First-principles data

Rh2CuAl (P2/m) | r2SCAN | volume 13.3 Å^3/atom